DFT (PBEsol) predicts that a Σ5 (001) twist bicrystal of bcc Mo with C at the interface (solute coverage 1.01 atoms/nm²) (remark: the same calculation in r2SCAN missed its lab check) has a segregation energy from its most stable site in bulk Mo (negative if bound) (most stable site) of -2.89 eV.